Compound  Case  Functional  Remark  Result
the gas-phase ligand exchange ScBr3 + Al(C2H5)3 → Sc(C2H5)Br2 + Al(C2H5)2Br  -  ωB97M-V//ωB97X-D3(BJ)  not checked against measurements  molar reaction enthalpy ΔrH at T = 298 K 16.0 kJ/mol; ΔG_rxn (100 °C, 1 bar) 9.6 kJ/mol; ΔG_rxn (200 °C, 1 bar) 7.6 kJ/mol; ΔG_rxn (300 °C, 1 bar) 5.6 kJ/mol; ΔG_rxn (400 °C, 1 bar) 3.5 kJ/mol
adsorbed AlF(CH3CH(CH2)CH3)2 on the aluminum-terminated (10-11) surface of Ni2Al3  -  RPBE//rev-vdW-DF2  the same calculation in rev-vdW-DF2 missed its lab check  ΔE_ads (negative for stable adsorption) -0.84 eV; energy of formation from Al(s), CH4(g), HF(g) and H2(g) 4.20 eV
gaseous PtMe2(PMe3)⁻  doublet, anion of: dimethyl(trimethylphosphine)platinum  ωB97X-D3(BJ)  -  ZPE 5.023 eV
amorphous InGaZnO4 surface carrying 6.9 × 10¹⁴ OH/cm²  band of the bend of OH bonded to two Zn (the lower in wavenumber of 2 such; one mode per cell) at the reacting site before the step O-SiH3* + H2O → O-SiH2(OH)* + H2 (earlier: SiH3(NiPr2) binds at O-H and loses NiPr2 as HNiPr2), 1.2 nm² per periodic cell  rev-vdW-DF2  not checked against measurements; one small patch, and a learned potential made the glass  surface-normal component of the infrared intensity per cell 0.0 km/mol
AlH2(dmap) adsorbed on Al/Cu-terminated θ-CuAl2(101)  dmap: 1-dimethylamino-2-propoxide  RPBE//rev-vdW-DF2  the same calculation in rev-vdW-DF2 missed its lab check; a bond is so stretched that an adsorbate may be little more than its pieces  ΔE_ads (negative for stable adsorption) -0.61 eV; formation energy (reference states: Al(s), CH4(g), H2O(g), NH3(g), H2(g)) 4.48 eV
α-cristobalite SiO2(101) with 4.9 F per nm²  etch step (*O)2SiF2 + Cl2(g) → (*O)SiClF2 + *OCl (Cl2 breaking the Si-O back bond; once the site has reacted with 1 HF), 1.63 nm² cell  transition-state theory on RPBE//r2SCAN+rVV10  r2SCAN+rVV10 missed its lab check on barriers; a higher saddle may lie on the way; a lower path may exist  log10 of the reaction rate per free site in s⁻¹ from the gas phase at 1 Torr and 25 °C -43.9; log10 of the reaction rate per free site in s⁻¹ from the gas phase at 1 Torr and 250 °C -24.2; log10 of the reaction rate per free site in s⁻¹ from the gas phase at 1 Torr and 600 °C -13.6
La+V co-substituted ZrO2 with the tetragonal P42/nmc structure (cation-site fractions: 3.12% La, 3.12% V)  fully relaxed Zr30LaVO64 supercell, one special quasi-random structure  DFT-HSE06  the same calculation in r2SCAN+rVV10 missed its lab check  mean strain-clamped static permittivity, electronic plus ionic 44.9; smallest principal value of εr^S (static) 20.9; intermediate principal value of the clamped static dielectric tensor 55.9; highest principal static relative permittivity at constant strain 58.0
hydrogen-terminated AlN(0001) surface  reaction H2O(g) + H* → OH* + H2(g) (exchange with a surface group; the molecule's H atom bonds to the surface group's H atom, and the rest of the molecule stays on the surface) at a surface Al atom, three-quarters of the surface atoms H-terminated, A = 1.00 nm² per cell  r2SCAN+rVV10  not checked against measurements; a higher saddle may lie on the way; the saddle covers only a later part of the step; the saddle covers only part of the step; the saddle may be that of another motion  reverse activation barrier measured from the adsorbed final state 0.10 eV
aluminum arsenide  Si_Al–Si_Al complex, q = 0  DFT-r2SCAN  such values missed their lab check, which had only other elements; one k-point can split like atoms by about 0.3 eV  ΔEB(Al 2p) relative to the perfect crystal (initial state, mean of 2 atoms 3.4 Å from the defect centre) 0.15 eV; Al 2p binding energy shift relative to defect-free bulk in the initial-state approximation (single atom 3.7 Å from the defect centre) -0.10 eV; ΔEB(Al 2p) relative to the perfect crystal (initial state, mean of 2 atoms 4.4 Å from the defect centre) -0.14 eV; Al 2p binding energy shift relative to defect-free bulk in the initial-state approximation (single atom 4.9 Å from the defect centre) -0.13 eV
clean Ir(111)  C atom (bonded to 3 H and N; one of 4 alike) of intact adsorbed W(NtBu)2(NMe2)2, areal coverage of 0.63 per square nanometer  RPBE ΔSCF on r2SCAN+rVV10 geometries  its lab check passed, but had no case like this  C 1s binding energy (referenced to the Fermi level, calibrated to one measured line) 284.88 eV
bare GaN(10-10)  surface Ga atom (bonded to H and 3 N; 0.2 Å above the adsorbate-free surface's top heavy atom) beside the adsorbed product of the step H2 → H* + H* (H2 dissociates at a bond to H), coverage 1.01 per nm²  r2SCAN ΔSCF on r2SCAN+rVV10 geometries  its lab check passed, but had no case like this; its calibration, in a metal, may not carry over; the product may have lower forms  binding energy Eb of the gallium 2p3/2 level with respect to the vacuum level of the surface without adsorbates (calibrated to one measured line) 1121.84 eV
SiH(NMe2)3 adsorbed on bare hexagonal La2O3(0001)  not dissociated, surface concentration 0.83E14 cm-2  ωB97M-V//r2SCAN+rVV10  not checked against measurements  binding energy to the surface (negative if bound) -1.46 eV